Calculated properties

DFT (PBEsol) gives a Cd atom occupying a Ga lattice site (Cd_Ga) in Ga2 Ge1 O4 in Ama2, No. 40 (sublattice concentration 1/12) a total spin magnetic moment of the cell of 1 μB and a largest atomic spin magnetic moment of 0.176 μB.
BEEF-vdW gives the (100) surface of Hf2Nb3TiC6 in C2/m (14.3 Å film) (remark: doubtful: it includes the strain energy of another functional's geometry) an E_surf of 3.42 J/m².
HSE06 hybrid DFT gives a Nb1 Ru2 V1(110) slab in P4/mmm, No. 123 (t_film = 6.2 Å) a vacuum work function of 4.66 eV.
HSE06 hybrid DFT gives a Se atom occupying a Br lattice site (Se_Br) in Br6 Cs2 Ir1 Li1 in P-3m1, No. 164 (sublattice concentration 1/18) a calculated largest Eg near the Fermi energy of 1.384 eV, a calculated highest occupied to lowest unoccupied eigenvalue gap of 1.384 eV, a total spin magnetic moment of the cell of 1 μB and a largest atomic spin magnetic moment of 0.447 μB.
EAM (force field) predicts that a Co3 Ni1(100) slab in Pmmn, No. 59 (t_film = 11.9 Å) has an E_surf of 2.66 J/m².
rev-vdW-DF2 predicts that an I atom occupying a Se lattice site (I_Se) in Ag1 Rh2 Se4 in I4₁/amd, No. 141 (sublattice concentration 1/16) has a DOS within ~0.4 eV of EF of 0.470 states/eV per atom.
r2SCAN+SOC predicts that Zr7TiCo4 in C2/m (close pair) (remark: doubtful: it includes the strain energy of another functional's geometry) has an energy change ΔE on forming the pair from isolated defects of -0.061 eV.
DFT-LDA gives Ru1 Si1 Y1 in Pnma, No. 62 a DOS within ~0.4 eV of EF of 0.694 states/eV per atom.
r2SCAN+rVV10 predicts that the (11-20) surface of Pb3Se2Te in P-3m1 (8.8 Å film) has an E_surf of 0.44 J/m².
PET-MAD-S 1.6 (machine-learned potential) gives Hf5 Si3 Zr1 in Amm2, No. 38 a K0 of 126 GPa.
rVV10 gives a two-dimensional (2D) nanosheet of Co1 Fe1 Te4 in P2/m, No. 10 (1 monolayer) a vacuum work function of 4.97 eV.
HSE06 hybrid DFT gives an Ag1 Au1 K2 O4(010) slab in Amm2, No. 38 (t_film = 6.4 Å) a calculated minimum vertical band gap of 2.052 eV.
r2SCAN meta-GGA gives a Fe atom occupying a Ru lattice site (Fe_Ru) in B2 TiRu (sublattice concentration 1/16) a substitution energy of 1.34 eV.
DFT (PBEsol) gives As substituting for Te (5-fold site) in a sheet of InSbTe2 (1 in 16) a unit-cell parameter a of 4.383 Å, a b of 4.409 Å, a separation of the outermost nuclei along the surface normal of 9.275 Å, an average of the 5 shortest interatomic distances from the doping site of 2.866 Å and a ΔA_atom/A_atom of -1.251 %.
r2SCAN meta-GGA gives C1 N1 S2 Sc4 in P2/m, No. 10 a volume per atom of 14.8 Å3/atom.
r2SCAN meta-GGA gives a neutral Rb-on-Cs antisite defect (Rb_Cs) in Cs2 F6 Ga1 Rb1 in Fm-3m, No. 225 (40-atom supercell, elemental reference states) a formation enthalpy of 0.21 eV.